## Zn4AsPN6 (Cm)
PBEsol results
remark: without LO-TO splitting
maximum zone-center phonon frequency (no LO-TO splitting): 936 1/cm